r²SCAN predicts that Al<sub>4</sub>Cu<sub>3</sub>O<sub>12</sub>Tl (space group Im-3, #204) has a volume of 9.0 Å³/atom. r²SCAN gives SiSrZn (space group I4<sub>1</sub>md, #109) a volume of 23.6 Å³/atom. r²SCAN gives Fe<sub>2</sub>GaMn (space group P4/nmm, #129) a volume of 13.3 Å³/atom. r²SCAN gives CuH<sub>5</sub>KLa (space group Ama2, #40) a volume of 14.4 Å³/atom. r²SCAN predicts that AlGa<sub>2</sub>Hf (space group I-4m2, #119) has a volume of 16.8 Å³/atom. r²SCAN predicts that Ba<sub>4</sub>NO<sub>13</sub>Ti<sub>6</sub> (space group I4/mmm, #139) has a volume of 12.8 Å³/atom. r2SCAN+rVV10 predicts that CsCuS<sub>3</sub>Si (space group P2<sub>1</sub>, #4) has a volume of 26.0 Å³/atom. GGA-PBEsol predicts that apatite-type Dy<sub>5</sub>NO<sub>12</sub>Si<sub>3</sub> has a volume of 12.3 Å³/atom.